Computed values

According to DD-PBE0 on HSE06 geometries, a Te_{Si}-S_{Si} pair in diamond cubic Si [Fd-3m] (charge +1, spin 1/2, about Cs symmetry, nucleus: Si with 4 Si at 2.35 to 2.37 Å, 5.87 Å from the atom with the most spin, mean of 2 alike) (remark: probably depends on the cell's size; sensitive to the k-mesh; the isotropic part lacks core polarization) has an isotropic ²⁹Si hyperfine coupling a of -15.8 MHz and an axial ²⁹Si hyperfine coupling b (A∥ = a + 2b) of -0.49 MHz. According to PBEsol on HSE06 geometries, a Sc_{Si}-F_{C} pair in 4H-CSi (4H polytype, charge -1, spin 1/2, on the hexagonal site of Si and the quasi-cubic site of C, about Cs symmetry, nucleus: Si with 3 C at 1.87 to 1.94 Å, 2.84 Å from the atom with the most spin, mean of 2 alike) (remark: the isotropic part lacks core polarization) has an isotropic ²⁹Si hyperfine coupling a of -206 MHz and an axial ²⁹Si hyperfine coupling b (A∥ = a + 2b) of -22.1 MHz. According to r2SCAN on HSE06 geometries, Si on N's site next to Ti on Si's site in β-Si3N4 [P63/m] (charge 0, spin 1/2, on the N site with 3 Si at a mean 1.73 Å, about Cs symmetry, nucleus: Si with 3 N at 1.73 to 1.82 Å and 1 Ti at 2.32 Å, 2.32 Å from the atom with the most spin) (remark: the isotropic part lacks core polarization) has an isotropic ²⁹Si hyperfine coupling a of 71.4 MHz and an axial ²⁹Si hyperfine coupling b (A∥ = a + 2b) of 3.27 MHz. According to DD-PBE0 on HSE06 geometries, a v_{Si}-S_{O} pair in α-quartz O2Si (charge +1, spin 1/2, about C1 symmetry, nucleus: Si with 4 O at 1.59 to 1.66 Å, 2.91 Å from the atom with the most spin) (remark: this charge is never the stable one; the isotropic part lacks core polarization) has an isotropic ²⁹Si hyperfine coupling a of -6.21 MHz and an axial ²⁹Si hyperfine coupling b (A∥ = a + 2b) of -0.78 MHz.